Simulation summary

| compound | symmetry | case | method | remark | result |
|---|---|---|---|---|---|
| open-framework elemental silicon (Si24) | No. 63 | neutral vacancy (V_Si) (site 3 of 3), 36-atom simulation cell | PBE | - | average outward relaxation of the first-neighbor shell around the defect -0.129 Å; max. displacement of host atoms 0.493 Å |
| MoSTe | No. 160 | ultrathin sheet, 1 layer thick | LDA | doubtful | electron affinity (EA) 4.95 eV |
| MoAg | P21/m | (010) surface, 10.2 Å film | PBE | - | E_vac − E_F 4.50 eV |
| TaMo | Cmmm | (100) surface, 11.3 Å film | RPBE | - | E_vac − E_F 3.73 eV |